Computed values

the reaction cyclo[CH2CH2CH2CHCHCH]* → chd* + H* on Rh(100) (chd: 1,3-cyclohexadiene) was studied in harmonic transition-state theory on rev-vdW-DF2 (remark: this method missed its lab check on barriers), where its decadic logarithm of the forward rate coefficient in s⁻¹ at 200 °C equals 10.9, its decadic logarithm of the forward rate coefficient in s⁻¹ at 300 °C equals 11.2, its decadic logarithm of the forward rate coefficient in s⁻¹ at 400 °C equals 11.5 and its log₁₀(k_−1/s⁻¹), reverse step, per site with θ = 1 for each reacting adsorbate, T = 300 °C equals 6.9.
the reaction Ir(MeCp)(chd)* → Ir(MeCp)* + chd* on Ir(211) precovered with 7.7 O per nm² (1.82 nm² cell, chd: 1,3-cyclohexadiene) was studied in harmonic transition-state theory on rev-vdW-DF2 (remark: this method missed its lab check on clean surfaces' barriers; an adsorbate's ring lies on the surface, and has nearly left its metal; an adsorbed state may be short-lived; the barrier may be far too high, as the path may not begin at the reactant's lowest pose; DFT didn't follow the whole path; may be too fast, as any rise to the separated fragments isn't counted), where its decadic logarithm of the forward rate coefficient in s⁻¹ at 200 °C equals 3.6, its decadic logarithm of the forward rate coefficient in s⁻¹ at 300 °C equals 5.5 and its decadic logarithm of the forward rate coefficient in s⁻¹ at 400 °C equals 6.8.
Within harmonic transition-state theory on optB88-vdW//rev-vdW-DF2, the surface reaction CH₃OH_ads → CH₃O_ads + H_ads on Ru(0001) with 9.8 × 10¹⁴ cm⁻² of preadsorbed CO (cell cross-section 1.02 nm^2) (remark: the same calculation in rev-vdW-DF2 missed its lab check on clean surfaces' barriers; the barrier may be too high, as the path starts above the reactants' lowest state) is found to have a decadic logarithm of the forward rate coefficient in s⁻¹ at 200 °C of 2.9, a decadic logarithm of the forward rate coefficient in s⁻¹ at 300 °C of 4.7, a decadic logarithm of the forward rate coefficient in s⁻¹ at 400 °C of 6.0 and a log₁₀(k_−1/s⁻¹), reverse step, per site with θ = 1 for each reacting adsorbate, T = 300 °C of 0.6.
(CH₃)₃CNH₂(a) → (CH₃)₃CNH(a) + H(a) on the Mo(110) surface with a preadsorbed fluorine density of 10.7 atoms/nm² (cell cross-section 1.12 nm^2) was studied in harmonic transition-state theory on RPBE//rev-vdW-DF2 (remark: the layer rearranges into a higher form than its reference, and a lower one may exist; the layer has a lower arrangement that the search missed; may be too fast, as any rise to the separated fragments isn't counted), where its decadic logarithm of the forward rate coefficient in s⁻¹ at 200 °C equals -0.3, its decadic logarithm of the forward rate coefficient in s⁻¹ at 300 °C equals 2.0 and its decadic logarithm of the forward rate coefficient in s⁻¹ at 400 °C equals 3.6.